Task: estimate the vdW-DF2 result for CO$_2$ on clean Ti(0001) (coverage 0.84 × 10¹⁴ cm⁻², molecular state).
Answer: shortest bond length between an C atom of the adsorbate and an Ti atom of the surface 2.15 angstrom